Computed values

r2SCAN+rVV10 gives atomic F adsorbed on hydroxylated monoclinic ZrO2(-111), with 2.3 terminal OH, 2.3 bridging OH and 2.3 H2O per nm² (at an adsorbate coverage of 0.75 per square nanometre) a shortest bond from adsorbate F to surface Zr of 2.01 Å and a shortest O-H···F hydrogen bond length, from surface H to acceptor F of 1.83 Å.